1. YPdCuGa2 in I-4m2: r2SCAN meta-GGA number of 4s electrons per gallium atom in filled states 1.1, mean energy of the filled gallium 4s states measured from the Fermi level -6.95 eV, number of 4p electrons per gallium atom in filled states 2.5, mean energy of the filled gallium 4p states measured from the Fermi level -2.80 eV
2. EuGe₂ (europium germanide) in Cmmm: r2SCAN meta-GGA number of 4p electrons per germanium atom in filled states 2.7, mean energy of the filled germanium 4p states measured from the Fermi level -3.32 eV
3. Eu₂AlSbO₇ in Imma: r2SCAN meta-GGA number of 5s electrons per antimony atom in filled states 0.7, occupied Sb 5s band centre relative to the VBM -8.79 eV, number of 5p electrons per antimony atom in filled states 1.1, occupied Sb 5p band centre relative to the VBM -5.58 eV, number of 2p electrons per oxygen atom in filled states 5.0, occupied O 2p band centre relative to the VBM -3.05 eV
4. Ba₄PbTi₃O₁₂ (barium lead titanium oxide) in Im3̄m: r2SCAN meta-GGA number of 5p electrons per barium atom in filled states 5.9, occupied Ba 5p band centre relative to the VBM -10.27 eV, number of 6s electrons per lead atom in filled states 0.8, occupied Pb 6s band centre relative to the VBM -7.66 eV, number of 6p electrons per lead atom in filled states 0.9, occupied Pb 6p band centre relative to the VBM -4.16 eV
5. Ni(H₃PO₄)₂(H₂PO₄)₂ in P1̄: r²SCAN+U+rVV10 number of 3d electrons per nickel atom in filled states 8.2, occupied Ni 3d band centre relative to the VBM -1.78 eV, number of 1s electrons per hydrogen atom in filled states 0.4, occupied H 1s band centre relative to the VBM -7.63 eV, number of 3p electrons per phosphorus atom in filled states 1.1, occupied P 3p band centre relative to the VBM -5.67 eV
6. Ca₃Te₂ (calcium telluride) in R3̄m: r²SCAN+rVV10 number of 5s electrons per tellurium atom in filled states 1.9, mean energy of the filled tellurium 5s states measured from the Fermi level -12.03 eV, number of 5p electrons per tellurium atom in filled states 5.4, mean energy of the filled tellurium 5p states measured from the Fermi level -3.62 eV
7. RaTi(AsO4)2 in C2/m: r2SCAN meta-GGA number of 3d electrons per titanium atom in filled states 1.9, occupied Ti 3d band centre relative to the VBM -3.32 eV, number of 4s electrons per arsenic atom in filled states 0.5, occupied As 4s band centre relative to the VBM -8.12 eV, number of 4p electrons per arsenic atom in filled states 1.1, occupied As 4p band centre relative to the VBM -4.42 eV
8. Ti₃SnC (titanium tin carbide) in Cmcm: r2SCAN meta-GGA number of 3d electrons per titanium atom in filled states 2.9, mean energy of the filled titanium 3d states measured from the Fermi level -1.96 eV, number of 5s electrons per tin atom in filled states 1.4, mean energy of the filled tin 5s states measured from the Fermi level -8.12 eV, number of 5p electrons per tin atom in filled states 3.2, mean energy of the filled tin 5p states measured from the Fermi level -3.00 eV
9. Sr₂AuSi₂ (strontium gold silicide) in C2/m: r2SCAN meta-GGA number of 5d electrons per gold atom in filled states 9.7, mean energy of the filled gold 5d states measured from the Fermi level -5.01 eV, number of 3p electrons per silicon atom in filled states 3.6, mean energy of the filled silicon 3p states measured from the Fermi level -2.22 eV
10. Y-Cu-Ga compound YCuGa₃ in I4mm: r2SCAN meta-GGA number of 4p electrons per gallium atom in filled states 2.3, mean energy of the filled gallium 4p states measured from the Fermi level -3.62 eV
11. K2NaScI6 in R3: r²SCAN+rVV10 number of 3p electrons per potassium atom in filled states 6.0, occupied K 3p band centre relative to the VBM -12.80 eV, number of 3d electrons per scandium atom in filled states 1.6, number of 5p electrons per iodine atom in filled states 5.5, occupied I 5p band centre relative to the VBM -1.21 eV
12. TlNiO₃ (thallium nickel oxide) in P2₁/c: r²SCAN+U number of 2p electrons per oxygen atom in filled states 4.9, occupied O 2p band centre relative to the VBM -2.99 eV
13. Y-Sc-Mg compound YSc₃Mg₃ in P6₃/m: r2SCAN meta-GGA number of 4d electrons per yttrium atom in filled states 2.7, mean energy of the filled yttrium 4d states measured from the Fermi level -1.16 eV, number of 3d electrons per scandium atom in filled states 1.9, mean energy of the filled scandium 3d states measured from the Fermi level -0.88 eV
14. C₅H₄Cl₂N₂O in Pna2₁: r²SCAN+rVV10 number of 2p electrons per nitrogen atom in filled states 3.5, occupied N 2p band centre relative to the VBM -3.43 eV, number of 3p electrons per chlorine atom in filled states 5.0, occupied Cl 3p band centre relative to the VBM -2.73 eV
15. Ta-V-W-Mo compound TaV₂WMo₅ in Cmc2₁: r2SCAN meta-GGA number of 4d electrons per molybdenum atom in filled states 5.2, mean energy of the filled molybdenum 4d states measured from the Fermi level -2.55 eV
16. La₁₀Se₁₉ (lanthanum selenide) in P4₂/n: r²SCAN+rVV10 number of 5d electrons per lanthanum atom in filled states 1.8, number of 4f electrons per lanthanum atom in filled states 0.2, occupied La 4f band centre relative to the VBM -1.63 eV, number of 4p electrons per selenium atom in filled states 4.5, occupied Se 4p band centre relative to the VBM -2.38 eV
17. C₁₇H₁₂I₂N₂O₂ in C2: r²SCAN+rVV10 number of 2p electrons per carbon atom in filled states 2.7, occupied C 2p band centre relative to the VBM -5.38 eV, number of 1s electrons per hydrogen atom in filled states 0.7, occupied H 1s band centre relative to the VBM -6.20 eV, number of 2p electrons per oxygen atom in filled states 4.6, occupied O 2p band centre relative to the VBM -3.88 eV
18. Hf-Fe-Pd compound HfFe₂Pd₉ in P4/mmm: r2SCAN meta-GGA number of 5d electrons per hafnium atom in filled states 2.7, mean energy of the filled hafnium 5d states measured from the Fermi level -3.26 eV, number of 3d electrons per iron atom in filled states 6.3, mean energy of the filled iron 3d states measured from the Fermi level -4.20 eV, number of 4d electrons per palladium atom in filled states 9.3, mean energy of the filled palladium 4d states measured from the Fermi level -2.99 eV
19. Na₂BaCoV₂O₈ in P3̄: r²SCAN+U number of 2p electrons per oxygen atom in filled states 5.0, occupied O 2p band centre relative to the VBM -2.77 eV
20. Zr-Pd-Zn compound ZrPdZn in P6₃/mmc: r2SCAN meta-GGA number of 4d electrons per zirconium atom in filled states 3.3, mean energy of the filled zirconium 4d states measured from the Fermi level -1.93 eV, number of 4d electrons per palladium atom in filled states 9.3, mean energy of the filled palladium 4d states measured from the Fermi level -3.36 eV, number of 3d electrons per zinc atom in filled states 9.9, mean energy of the filled zinc 3d states measured from the Fermi level -7.21 eV
21. Ba₃P₂S₈ in R3̄m: r²SCAN+rVV10 number of 5p electrons per barium atom in filled states 6.0, occupied Ba 5p band centre relative to the VBM -12.23 eV, number of 3p electrons per phosphorus atom in filled states 2.8, number of 3p electrons per sulfur atom in filled states 4.9, occupied S 3p band centre relative to the VBM -2.12 eV
22. L21 Fe₂TaGa: r2SCAN meta-GGA number of 4p electrons per gallium atom in filled states 2.7, mean energy of the filled gallium 4p states measured from the Fermi level -3.55 eV
23. ZrMnSi (zirconium manganese silicide) in P6̄2m: r2SCAN meta-GGA number of 4d electrons per zirconium atom in filled states 3.2, mean energy of the filled zirconium 4d states measured from the Fermi level -2.11 eV, number of 3d electrons per manganese atom in filled states 5.7, mean energy of the filled manganese 3d states measured from the Fermi level -2.50 eV, number of 3p electrons per silicon atom in filled states 3.2, mean energy of the filled silicon 3p states measured from the Fermi level -3.07 eV
24. Rb2K2Au2O in Immm: r2SCAN meta-GGA number of 4p electrons per rubidium atom in filled states 6.0, occupied Rb 4p band centre relative to the VBM -11.01 eV, number of 3p electrons per potassium atom in filled states 6.0, occupied K 3p band centre relative to the VBM -14.10 eV, number of 5d electrons per gold atom in filled states 9.9, occupied Au 5d band centre relative to the VBM -2.85 eV